formula; case; theory; remark; result
amorphous Si3N4 with 4.3×10¹⁴ cm⁻² NH2 and 4.3×10¹⁴ cm⁻² NH; "reaction N-[C4H8O]* + Ru(EtCp)2 → N-Ru(EtCp)* + [C4H8O]EtCp* (Ru(EtCp)2 = bis(ethylcyclopentadienyl)ruthenium) at a full inhibitor layer of butanal (bound by butanal → C4H8O*; 0.9 per nm²), 1.16 nm² cell, gas at 10 Pa"; transition-state theory on HSE06-D3(BJ)//r²SCAN+rVV10; "not checked against measurements; a structure isn't fully relaxed; from a constrained structure, not a true saddle; its edge-sharing tetrahedra may be unusually reactive; one patch of a glass that a learned potential made; the slab has a lower form; with estimated vibrations"; log10(k/s⁻¹) from the adsorbed state at 250 °C -47.5
clean (0001) surface of ruthenium; "reaction [C3H9OSi]* + Hf(NMe2)4 → NMe2* + [C3H9OSi]Hf(NMe2)3* (Hf(NMe2)4 = tetrakis(dimethylamido)hafnium) at a full inhibitor layer of methoxytrimethylsilane (bound by SiMe3(OMe) → SiC4H11O* + ½ H2; 2.5 per nm²), less one molecule per cell,, 1.57 nm² cell, gas at 10 Pa"; transition-state theory on optB88-vdW//r²SCAN+rVV10; "not checked against measurements; from a constrained structure, not a true saddle; with estimated vibrations"; log10(k/s⁻¹) from the adsorbed state at 250 °C 1.0
amorphous SiO2 with 4.1 OH per nm²; "reaction [C2H3O2]* + Ti(NMe2)4 → NMe2* + [C2H3O2]Ti(NMe2)3 (Ti(NMe2)4 = tetrakis(dimethylamido)titanium) at a full inhibitor layer of acetic acid (bound by AcOH + OH* → C2H3O2* + H2O; 3.4 per nm²), less one molecule per cell,, 1.45 nm² cell, gas at 10 Pa"; transition-state theory on ωB97M-V//r²SCAN+rVV10; "not checked against measurements; an unconfirmed saddle; one patch of a glass that a learned potential made; the slab has a lower form; with estimated vibrations"; log10(k/s⁻¹) from the adsorbed state at 250 °C 1.8
amorphous Al2O3 with 7.2 OH per nm²; "reaction [CH3O3S]* + MoCl5 → Cl* + [CH3O3S]MoCl4 at a full inhibitor layer of methanesulfonic acid (bound by MeSO3H + OH* → CH3SO3* + H2O; 3.6 per nm²), less one molecule per cell,, 1.11 nm² cell, gas at 10 Pa"; transition-state theory on rev-vdW-DF2//r²SCAN+rVV10; "not checked against measurements; from a constrained structure, not a true saddle; one patch of a glass that a learned potential made; the slab has a lower form; with estimated vibrations"; log10(k/s⁻¹) from the adsorbed state at 400 °C 6.1
a-HfO2 (6.7 OH/nm²); "reaction [CH3S]* + HfCp(NMe2)3 → NMe2* + [CH3S]Hf(C5H5)(NMe2)2 (HfCp(NMe2)3 = (cyclopentadienyl)tris(dimethylamido)hafnium) at a full inhibitor layer of methanethiol (bound by MeSH + OH* → CH3S* + H2O; 3.3 per nm²), less one molecule per cell,, 1.19 nm² cell, gas at 10 Pa"; transition-state theory on HSE06-D3(BJ)//r²SCAN+rVV10; "not checked against measurements; one patch of a glass that a learned potential made; with estimated vibrations"; log10(k/s⁻¹) from the adsorbed state at 250 °C -2.6
bare W(110); "reaction Ru(EtCp)2 → Ru(EtCp)* + EtCp* (Ru(EtCp)2 = bis(ethylcyclopentadienyl)ruthenium) at a full inhibitor layer of butanethiol (bound by BuSH → C4H9* + S* + ½ H2; 2.7 per nm²), 1.48 nm² cell, gas at 10 Pa"; transition-state theory on rev-vdW-DF2//r²SCAN+rVV10; "not checked against measurements; a structure isn't fully relaxed; from a constrained structure, not a true saddle; the inhibitors move aside, over an unknown barrier; with estimated vibrations"; log10(k/s⁻¹) from the adsorbed state at 250 °C -24.8